First-principles data

Within r2SCAN + harmonic transition-state theory, Cl hopping between interstitial positions in tetragonal tungsten disilicide (I4/mmm) (transport along [001], the axis of lowest mobility) (remark: not checked against measurements; most of the impurity would be trapped at vacancies, so a measured diffusivity would be lower) is found to have a log10 of the diffusion coefficient in m²/s at 100 °C of -31.4, a log10 of the diffusion coefficient in m²/s at 400 °C of -19.8, a log10 of the diffusion coefficient in m²/s at 800 °C of -14.4, an activation energy for diffusion from the Arrhenius slope at 400 °C of 1.94 eV and a common logarithm of the diffusion frequency factor D₀ in m²/s at 400 °C of -5.3.
Cl hopping between interstitial positions in hexagonal vanadium nitride (P-6m2) (Cl on the N site with that atom kicked out in the ground state, along the fastest diffusion direction, [001]) was studied in RPBE + harmonic transition-state theory on rescaled r2SCAN geometries and vibrations (remark: not checked against measurements; the lowest interstitial has a host atom off its site, which may take a high barrier to reach; in the undisturbed crystal it would dissolve less, bind to vacancies much more strongly and perhaps move faster; the small cell strains the interstitial, raising its energy; the small cell strains the saddle, raising its energy; one saddle of the network is mostly a move of host atoms, with an assumed prefactor; a lower path may have been missed; most of the impurity would be trapped at vacancies, so a measured diffusivity would be lower), where its log10 of the diffusion coefficient in m²/s at 100 °C equals -69.9, its log10 of the diffusion coefficient in m²/s at 400 °C equals -42.1, its log10 of the diffusion coefficient in m²/s at 800 °C equals -28.9, its activation energy for diffusion from the Arrhenius slope at 400 °C equals 4.66 eV and its common logarithm of the diffusion frequency factor D₀ in m²/s at 400 °C equals -7.1.
Within r2SCAN+rVV10 + harmonic transition-state theory on rescaled r2SCAN geometries and vibrations, P hopping between interstitial positions in tetragonal molybdenum disilicide (I4/mmm) (migration through the Si site with P kicking out its occupant, direction of minimum diffusivity, (001) in-plane) (remark: not checked against measurements; most of the impurity would be trapped at vacancies, so a measured diffusivity would be lower) is found to have a log10 of the diffusion coefficient in m²/s at 100 °C of -26.3, a log10 of the diffusion coefficient in m²/s at 400 °C of -17.6, a log10 of the diffusion coefficient in m²/s at 800 °C of -13.5, an activation energy for diffusion from the Arrhenius slope at 400 °C of 1.46 eV and a common logarithm of the diffusion frequency factor D₀ in m²/s at 400 °C of -6.7.
F hopping between interstitial positions in orthorhombic dimolybdenum carbide (Pbcn) (parallel to [001], where diffusion is fastest) was studied in r2SCAN+rVV10 + harmonic transition-state theory on rescaled r2SCAN geometries and vibrations (remark: not checked against measurements), where its log10 of the diffusion coefficient in m²/s at 100 °C equals -13.1, its log10 of the diffusion coefficient in m²/s at 400 °C equals -10.5, its log10 of the diffusion coefficient in m²/s at 800 °C equals -9.3, its activation energy for diffusion from the Arrhenius slope at 400 °C equals 0.43 eV and its common logarithm of the diffusion frequency factor D₀ in m²/s at 400 °C equals -7.2.